Calculated properties

Task: estimate the MACE-MPA-0 (machine-learned potential) result for NaLaPb2O6 [P4/mmm].
Answer: formation energy from the elements -1.69 eV atom⁻¹

Task: estimate the MACE-MPA-0 (machine-learned potential) result for trigonal TaNbMo2Co8 [P3m1].
Answer: formation energy from the elements -0.09 eV atom⁻¹

Task: estimate the PBEsol result for monoclinic BaLaBiI8 [C2].
Answer: formation energy from the elements -1.37 eV atom⁻¹

Task: estimate the r²SCAN result for SnSeO5 [Pnma].
Answer: formation energy from the elements -0.94 eV atom⁻¹